Computed values

When CsTmCoS3 (cesium thulium cobalt sulfide) (space group Cmcm) is calculated with r2SCAN+rVV10 and HSE06, the static dielectric constant is 10.7. We ran r2SCAN and HSE06 on SrRhTeO6 (space group P312) and found that its static dielectric constant is 9.9. When Ag2ZnZr2F14 (silver zinc zirconium fluoride) (space group C2/m) is calculated with r2SCAN and HSE06, the static dielectric constant is 8.7. We ran r²SCAN on Ag2AuGaF6 (space group C2/m) and found that its static dielectric constant is 7.6.